Computed values

ordered BeAl0.5Ga0.5SiN3 [No. 1]; RPA@r2SCAN; BeAlSiN3–BeGaSiN3 mixing energy (Cc endmembers as reference) 0.822 meV atom⁻¹